DFT results

Q: What does r²SCAN give for an O atom (bonded to 2 In and 1 Ga; 3.40 Å from the defect) at an O vacancy (charge 0; the missing O was bonded to 3 In; nearest metals In at 1.7 Å, In at 1.9 Å, In at 2.0 Å, Zn at 3.1 Å and Zn at 3.4 Å) in low-density amorphous InGaZnO4 (4.75 g/cm³) (remark: such values missed their lab check; a learned potential made the glass)?
A: The oxygen-17 quadrupolar coupling C_Q is 3.39 MHz and the quadrupolar asymmetry parameter η_Q is 0.46.

Q: What does r²SCAN+SOC + Boltzmann transport with a constant mean free path give for LuSi (Cmcm, no. 63) (r²SCAN geometry, c < a < b setting) (remark: the same calculation in r2SCAN missed its lab check; so anisotropic that a polycrystal's value can lie far from the mean)?
A: The 295 K Hall concentration (unsigned, from the mean Hall coefficient) is 8.85 ×10²² cm⁻³ and the Hall mobility per nanometre of carrier mean free path (T = 295 K) is 0.442 cm²/Vs.

Q: What does r²SCAN+rVV10//rev-vdW-DF2 give for *CHCHCHCHCCHC + *O → *CCHCHCHCCHC + *OH on Ru(10-11) (remark: not checked against measurements)?
A: The ΔE_r (each adsorbed species calculated separately) is -0.19 eV.

Task: estimate the r²SCAN result for S substituting for Cu at the metastable form of the coincidence interface of Al-terminated θ-CuAl2(001) with Ta-terminated WC-type TaN(0001) (1 solute per 1.08 nm², 3:15 surface unit cell match, twist angle 15°, TaN strain 0.1% and -3.7%) (remark: not checked against measurements; an idealized interface, with no sites tried inside the TaN; the clean interface may be only metastable; a lower, rearranged form isn't counted; the host has moments that may be an artifact; the conductor would break within itself first; the fracture surfaces are metastable).
Answer: E_seg,FS (substitutional site in bulk CuAl2, solute on the CuAl2 fracture surface, negative if favourable) -2.58 eV

Task: estimate the HSE06 (relaxed in HSE06) result for an interstitial N2 molecule in a-InZnO with In:Zn = 5:1 (void-adjacent sites (mean), Fermi energy at the CB minimum, w.r.t. N2 gas) (remark: a learned potential made the glass; not checked against measurements; without dispersion).
Answer: E_form, charge state 0 1.33 eV

Q: What does HSE06 on r²SCAN geometries give for a single interstitial Cu atom in a-SiO2 (charge state q = -1, electron chemical potential at midgap, average over the cells' most stable sites) (remark: not checked against measurements; a learned potential made the glass)?
A: The solution energy relative to a free Cu atom is 1.42 eV.

Task: estimate the B3LYP-D4/C-PCM result for the second transition state in the aqueous cleavage of the Ge-O bond of Ge(OH)2F-OSiH3 (a cluster model of SiGe's oxide) by OH⁻ (3 further explicit waters, etchant at 1 mol/L, associative path; at this point: Ge-O breaks).
Answer: distance between the central Ge and the leaving O 2.775 Å and magnitude of the imaginary vibrational frequency 90 cm-1

Q: What does r²SCAN+rVV10 give for a surface O atom (bonded to H and Si, and to Ga of the adsorbate; donating an H bond to O; 0.1 Å below the adsorbate-free surface's top heavy atom) beside intact adsorbed GaCl3 on OH-terminated amorphous SiO2 (4.1 OH nm⁻²) (coverage 0.69 × 10¹⁴ cm⁻²) (remark: one small patch, and a learned potential made the glass; the surface is metastable, as it has a lower form)?
A: The d(O–H) is 1.02 Å, the d(O–Si) is 1.65 Å, the d(O–Ga_ads) is 1.99 Å and the H-bond distance between its own H and the accepting O atom is 1.50 Å.

Task: estimate the RPBE result for the (323) twin boundary in θ-CuAl2 (remark: not checked against measurements; sensitive to the k-points).
Answer: GB energy 0.332 J/m²

Q: What does HSE06 (partly with r²SCAN force constants) + T-matrix and Boltzmann transport give for As at an interstitial site (As(i)) in c-BN (charge state -1, free-carrier scattering neglected) (remark: the same calculation in r2SCAN missed its lab check on dopants that give free carriers; the defect's scattering is probably a little low; from a small supercell, whose images affect the defect strongly)?
A: The number density of defects degrading the 300 K lattice thermal conductivity by 10% is 1.6e+18 per cm³ and the number density of defects degrading the 300 K lattice thermal conductivity by 50% is 2.9e+19 per cm³.

Task: estimate the r²SCAN-D4/SMD//B3LYP-D4 result for HF attack in water that cleaves the Si–N bond at the SiF-NH corner of a Si4(NH)6 cage (a model of silicon nitride with the other corners H-capped) (3 additional explicit H₂O, etchant at 1 mol L⁻¹, associative reaction path) (remark: this method missed its lab check; in ωB97M-V/SMD it lies below a neighboring minimum, so is no barrier from that side).
Answer: ΔG‡(TS2) with respect to the separated reactants for Si–N bond scission at 25 °C -49.7 kJ mol⁻¹

Q: What does r²SCAN on r²SCAN+rVV10 geometries give for one NO molecule in a-SiN:H with 20 at.% H (Si44N62H26 model) (at one supercell's bottleneck, with a closest O–H contact of 2.03 Å and its centre 1.8 Å from the nearest atom of the empty host) (remark: not checked against measurements; the glass is a bond-switching model; bonds of the glass change; the search can miss sites where the gas takes an electron or reacts; for the intact gas, which may also react with the glass; the gas reacts beyond the saddle)?
A: The permeation barrier (highest point on the lowest-barrier path through the glass, relative to the free gas) is 2.15 eV and the diffusion barrier (highest point on the lowest-barrier path through the glass, relative to the lowest-energy site) is 1.76 eV.

Q: What does ωB97X-D3(BJ) give for the transition state of the gas-phase reaction TiCl4 + Si(CH3)(OSiH3)3 → Ti(CH3)Cl3 + SiCl(OSiH3)3 (singlet path; second reactant: a molecular model of a methyl; surface modeled: a low-k organosilicate) (remark: another of the model's groups binds in the highest saddle, which may lie too low)?
A: The Ti–O Mayer BO (additional inter-reactant bond) is 0.36 and the sum of Hirshfeld atomic charges Σq over the fragment from reactant 1 is 0.00 e.

Q: What does HSE06 + transition-state theory with a kT/h prefactor give for a dangling bond on an N atom bonded to three Ga, near the SiO2–GaN(1-100) interface (0.8 Å into the GaN from interface 1, total charge 0, reaction: N• + H2 → N-H + H) (remark: one path at one site in one model; the products have a lower arrangement; not checked against measurements)?
A: The log10 k_r (s⁻¹, ZPE-corrected, T = 125 °C) is 6.8 and the log10 k_r (s⁻¹, ZPE-corrected, T = 400 °C) is 9.5.

Task: estimate the transition-state theory on rev-vdW-DF2//r²SCAN+rVV10 result for the reaction H* + H* → H2(g) (recombinative desorption) at neighbouring atoms of two dimers in one row (Ge-H and Ge-H) on Ge(001) 2×1 surface without co-adsorbates (2.56 nm² surface cell) (remark: r2SCAN+rVV10 missed its lab check on barriers).
Answer: log10 k (k in s⁻¹) at 300 °C 3.0, log10 k (k in s⁻¹) at 400 °C 4.5 and log10 k (k in s⁻¹) at 500 °C 5.7

Q: What does ωB97M-V//ωB97X-D3(BJ) give for gaseous Li(allyl) (name: (allyl)lithium) (remark: not checked against measurements; more diffuse functions might bind the anion more)?
A: The adiabatic electron affinity E_ea is 0.05 eV and the VDE (anion) is 0.06 eV.

Task: estimate the GGA-PBEsol result for layered hexagonal (held flat) Al0.75Sc0.25N with Lu on 8.33% of the cation sites (stress-free, one quasi-random Al32Sc12Lu4N48 cell) (remark: not checked against measurements).
Answer: energy difference from the wurtzite phase, E − E_wurtzite 71.6 meV per formula unit

Q: What does PBE0-D3(BJ)//ωB97X-D3(BJ) give for the gas-phase reaction SiCl3(CH2CH2CH3) + SiF(OH)(OSiH3)2 → SiCl2(CH2CH2CH3)(OSiF(OSiH3)2) + HCl (second reactant: a molecular model of a silanol beside a fluoride; surface modeled: silica) (remark: not checked against measurements; part of the path wasn't followed, so the barrier may be higher)?
A: The H(TS) − H(separated reactants) at 298 K on the singlet (S = 0) surface is 51.6 kJ mol⁻¹.

Q: What does r²SCAN with semicore states give for an O atom (bonded to 3 Ga at 1.83 to 1.91 Å) in Ga-Zn-O in the amorphous phase (Ga:Zn at. ratio 2:1) (pristine structure from quench run 1) (remark: such values missed their lab check; a learned potential made the glass)?
A: The oxygen-17 quadrupolar coupling C_Q is 5.06 MHz.

Task: estimate the CCSD(T)//ωB97X-D3(BJ) result for the gas-phase dissociative electron attachment e⁻ + Cu(allyl) → Cu⁻ + allyl (remark: not checked against measurements).
Answer: minimum energy thermochemically required for the reaction at 0 K 0.71 eV

Task: estimate the RPBE result for a Si dangling bond (backed by three Si, a model of the Pb1 centre) near the interface of interface between Si4O5N2 and Si(001) (1.0 Å into the Si from interface 2, total charge 0, reaction: among the atoms of Si-F + H2O, a step that breaks Si-F and Si-O and forms Si-O and Si-F) (remark: one path at one site in one model; a more direct path may be much lower; not checked against measurements).
Answer: ΔE_TS relative to a lone neutral passivated DB and H2O gas 2.81 eV

Task: estimate the transition-state theory with Eckart tunneling on ωB97M-V//ωB97X-D3(BJ) result for the gas-phase reaction Si(CH3)2(N(CH3)2)2 + cyclo[OSiH2OSiH2] → Si(CH3)2(N(CH3)2)(OSiH2OSiH2N(CH3)2) (second reactant: a molecular model of a siloxane ring of two Si; surface modeled: silica) (remark: not checked against measurements; overstated, as the saddle lies below the reactants).
Answer: log10 of the high-pressure-limit rate constant (cm³ molecule⁻¹ s⁻¹) at 100 °C -17.8, log10 of the high-pressure-limit rate constant (cm³ molecule⁻¹ s⁻¹) at 200 °C -17.5, log10 of the high-pressure-limit rate constant (cm³ molecule⁻¹ s⁻¹) at 300 °C -17.2 and log10 of the high-pressure-limit rate constant (cm³ molecule⁻¹ s⁻¹) at 400 °C -17.0

Task: estimate the ωB97M-V//ωB97X-D3(BJ) result for the gas-phase dissociation SnCl3(OiPr)⁻ → SnCl3⁻ + OiPr (remark: not checked against measurements).
Answer: dissociation energy at 0 K 1.28 eV

Q: What does r²SCAN give for the CsCl-type NiAl(110) / about 10 Å of melt-quenched W2C / CsCl-type NiAl(110) junction (the lowest in energy of 3 small samples, listed from the bottom up, close-packed rows parallel) (remark: this method missed its lab check; a learned potential made the glass; the film is partly ordered)?
A: The lowest unrelaxed work of separation among the cuts is 3.50 J/m², the relaxed work of separation at the weakest rigid cut is 3.21 J/m², the rigid work of separation (between the lower NiAl and the W2C) is 4.29 J/m² and the rigid work of separation (between the W2C and the upper NiAl) is 3.51 J/m².